compound & case & functional & remark & ¹⁷O quadrupolar coupling constant C_Q [MHz] & EFG tensor asymmetry \\
\hline
amorphous 1:1:4 indium-gallium-zinc oxide & O atom (bonded to 1 Ga and 3 Zn; 2.87 Å from the defect) at an O vacancy holding one H (charge +1; as H on metal; the missing O was bonded to 2 Ga and 1 Zn; nearest metals Zn at 1.9 Å, Ga at 1.9 Å, Ga at 1.9 Å, Ga at 3.2 Å and Ga at 3.4 Å) & r²SCAN & such values missed their lab check; a learned potential made the glass & -3.01 & 0.14 \\